Simulation summary

Formula  Symmetry  System  Functional  Remark  r²SCAN barrier height Eb for dissociative chemisorption of gaseous H2S [eV]
Au4Pd4Zr (3 0 1)  I4/mmm  -  r2SCAN meta-GGA  on (301), with the saddle 0.80 eV below the gas  0.00
PdNiSi2 (1 1 0)  Pmc21  -  r2SCAN meta-GGA  on (110), with the saddle 0.36 eV below the gas  0.00
Pt5Ni7 (1 3 -1)  P2  -  r2SCAN meta-GGA  on the second side of (13−1), with the saddle 0.64 eV below the gas  0.00
LaNiIn4  Cmcm  (112) surface  r2SCAN meta-GGA  on (112), with the saddle 0.59 eV below the gas  0.00